Computed values

Calculations on NiP (space group P63/mmc) with DFT (r2SCAN) yield a formation energy of -0.42 eV/atom. Calculations on Rh1 Sc2 Te6 (space group P-31m) with r²SCAN+D4 yield a formation energy of -0.79 eV/atom. Calculations on As4 Co1 Li10 O16 (space group Pm) with r²SCAN+U yield a formation energy of -2.03 eV/atom. With DFT (r2SCAN), we obtain for Al3 La1 O9 Y2 (space group Pnma) a formation energy of -3.61 eV/atom.